DFT results

compound	system	theory	remark	shortest bond length Al-Ru [Å]	longest bond length Al-Ru [Å]	shortest bond length Al-Al [Å]	longest bond length Al-Al [Å]	bond length Al-Pt (to the adsorbate) [Å]
bare RuAl(110) surface	surface Al atom (bonded to 6 Ru and 4 Al, and to Pt of the adsorbate; 0.2 Å below the adsorbate-free surface's top heavy atom; one of 2 alike) beside intact adsorbed Pt(MeCp)Me3, adsorption density 1.00 nm⁻²	r²SCAN+rVV10	partly dissociated, with a bond stretched by over 18%; at best metastable, as a reacted form is lower	2.44	2.71	2.84	2.99	2.36